Calculated properties

gaseous OsOF4⁻ (doublet, anion of: tetrafluorooxoosmium) was studied in ωB97X-D3(BJ), where its Os-O distance equals 1.683 Å, its shortest Os-F distance (center to ligand) equals 1.884 Å, its longest Os-F distance (center to ligand) equals 1.971 Å, its smallest F-Os-F angle equals 87 degrees, its largest F-Os-F angle equals 168 degrees and its smallest F-Os-O angle equals 96 degrees. gaseous OsO2Cl (name: chlorodioxoosmium) was studied in ωB97X-D3(BJ), where its Os-O distance (center to ligand) equals 1.670 Å, its Os-Cl distance equals 2.199 Å, its Cl-Os-O angle equals 117 degrees and its O-Os-O angle equals 125 degrees. Within ωB97X-D3(BJ), gaseous OsO3 (name: osmium trioxide) is found to have a Os-O distance (center to ligand) of 1.680 Å and a O-Os-O angle of 120 degrees. Within ωB97X-D3(BJ), gaseous OsOCl4⁻ (doublet, anion of: tetrachlorooxoosmium) is found to have a Os-O distance of 1.679 Å, a shortest Os-Cl distance (center to ligand) of 2.256 Å, a longest Os-Cl distance (center to ligand) of 2.358 Å, a smallest Cl-Os-Cl angle of 88 degrees, a largest Cl-Os-Cl angle of 171 degrees and a smallest Cl-Os-O angle of 94 degrees.